DFT results

PBE+D3(BJ) run on ordered In0.25Ga0.75Te0.25Se0.75 in No. 156, under biaxial strain of -2.4% in the (0001) plane finished: hole effective mass (harmonic mean over directions) = 0.295 mₑ
GGA-PBE run on Sr3P4 in No. 43 finished: hole effective mass (harmonic mean over directions) = 1.220 mₑ
LDA run on ordered Ga0.25Al0.75As0.25Sb0.75 in No. 8, under biaxial strain of +2% in the (100) plane, other dimensions fixed (remark: doubtful: the gap is so narrow that the bands may be inverted) finished: hole effective mass (harmonic mean over directions) = 0.085 mₑ
GGA-PBEsol run on β-Si3N4, ε = +3.6% along [1-100], all other strain components zero finished: hole effective mass (harmonic mean over directions) = 1.035 mₑ, ΔE vs. the undeformed cell = 16.63 meV/atom, longitudinal stress in uniaxial tension (+) or compression (−) = 13.84 GPa
GGA-PBE run on La3AgSiS7 in No. 173, under biaxial strain of -1% in the (0001) plane (remark: doubtful) finished: hole effective mass (harmonic mean over directions) = 1.179 mₑ
r²SCAN run on Ruddlesden-Popper Sr2ZrO4, under biaxial strain of -3% in the (001) plane finished: hole effective mass (harmonic mean over directions) = 1.455 mₑ, ΔE vs. the undeformed cell = 26.45 meV/atom, half-trace of the in-plane stress tensor (compression negative) = -9.514 GPa
LDA run on HfSnSi2O8 in I-4m2 finished: hole effective mass (harmonic mean over directions) = 2.341 mₑ
GGA-PBE run on BaPbTi2O6 in No. 123, lattice parameters set to BaPbZr2O6 values (remark: doubtful) finished: hole effective mass (harmonic mean over directions) = 1.680 mₑ
PBE+D3 run on K2LuAgI6 in Fm-3m finished: hole effective mass (harmonic mean over directions) = 0.470 mₑ
r²SCAN run on ordered Sn0.5Si0.5O2 in No. 4, uniaxial strain ∥ [100]: +1.2% (remark: doubtful) finished: hole effective mass (harmonic mean over directions) = 4.512 mₑ
revTPSS run on 2H-SiC in P63mc, +1.6% biaxial strain in the (10-10) plane finished: hole effective mass (harmonic mean over directions) = 0.648 mₑ [measured: unstrained SiC (4H, P63mc): hole mass 1 m_e (density-of-states)]
GGA-PBEsol run on ordered Cd0.5Mg0.5S0.5Se0.5 in No. 25 finished: hole effective mass (harmonic mean over directions) = 0.391 mₑ
GGA-PBE run on K6ZnSe4 in No. 186, under biaxial strain of -0.75% in the (0001) plane finished: hole effective mass (harmonic mean over directions) = 1.114 mₑ, ΔE vs. the undeformed cell = 0.489 meV/atom, half-trace of the in-plane stress tensor (compression negative) = -0.286 GPa
SCAN run on BaPbHf2O6 in Pmm2, +1.6% uniaxial strain along [001] (remark: doubtful) finished: hole effective mass (harmonic mean over directions) = 1.802 mₑ
GGA-PBE run on Sr2BN2I in R-3m (remark: doubtful) finished: hole effective mass (harmonic mean over directions) = 3.284 mₑ
GGA-PBE run on ordered Hf0.75Ti0.25S2 in No. 10 finished: hole effective mass (harmonic mean over directions) = 0.593 mₑ